Simulation summary

With PBE+D3(BJ), we obtain for SnPt2Se6 [#164] (-2.4% uniaxial strain along [1-100], other dimensions held) a density of states within about 0.2 eV of the Fermi energy of 0.168 states/eV per atom, an energy relative to the unstrained structure of 5.893 meV atom⁻¹ and a longitudinal stress in uniaxial tension (+) or compression (−) of -3.719 GPa.